Calculations on gallium replacing silicon at site 1 (surrounded by 2 Ge and 2 Si) in atomic layer 4 of sample 14 of an amorphous Ti0.50(Si,Ge)0.50 contact on Si0.5Ge0.5 with r2SCAN (VASP, relaxed, force limit: 0.01) yield an E_seg relative to the bulk of -0.269 eV, an electron SBH shift of 0.646 eV and a change in volume relative to the undoped structure of 0.953 Å³.

With PET-MAD (a learned potential, unrelaxed), we obtain for As for Si in the film (site 2, with 1 Ti, 2 Ge and 2 Si as neighbours) at a contact of amorphous Ti0.50(Si,Ge)0.50 on Si0.5Ge0.5, sample 15 an E_seg relative to the bulk of -0.262 eV.